Calculated properties

Q: What does PET-OMat-S (machine-learned potential) give for MgCa<sub>3</sub>LiB<sub>3</sub>N<sub>6</sub> (space group R-3m) (remark: doubtful: the cell and its end members may not have kept one structure)?
A: The mixing enthalpy with respect to Im-3m LiCa<sub>4</sub>B<sub>3</sub>N<sub>6</sub> and Im-3m LiMg<sub>4</sub>B<sub>3</sub>N<sub>6</sub> is -0.896 meV per atom.

Q: What does DFT (PBEsol) give for the (0001) surface of TiW2 (space group P-3m1) (13.7 Å film)?
A: The average distance from each atom to its closest neighbor is 2.628 Å, the slab thickness between the outermost nuclei is 12.19 Å and the smallest interatomic separation is 2.454 Å.

Task: estimate the RPBE result for a slab model of the (010) surface of Al<sub>3</sub>Cu<sub>2</sub> (about 9 Å thick ({331} on the underlying cubic axes)).
Answer: WF 4.06 eV

Task: estimate the MACE-MPA-0 (machine-learned potential) result for the (0001) surface of GdCl3 (space group P63/m) (6.1 Å film).
Answer: E<sub>surf</sub> 0.44 J m-2

Q: What does DFT-LDA give for a slab model of the (010) surface of CrAs (about 7 Å thick)?
A: The WF is 4.99 eV.

Q: What does DFT-LDA give for a lead dopant on a scandium site (Pb<sub>Sc</sub>) in ScRbO<sub>2</sub> (space group P6<sub>3</sub>/mmc) (under -4.5% of biaxial strain in the (0001) plane, 1 in 8) (remark: doubtful)?
A: The total magnetic moment per cell is 0.062 μB and the highest spin magnetic moment among all atomic sites is 0.015 μB.

Task: estimate the HSE06@PBE result for Al<sub>4</sub>Sb<sub>3</sub>As (space group P-43m).
Answer: computed bandgap 1.33 eV

Task: estimate the DFT (PBE) result for Sn<sub>2</sub>In (space group P2<sub>1</sub>).
Answer: near-Fermi-level density of states (DOS, window half-width ≈ 0.4 eV) 0.543 states/eV per atom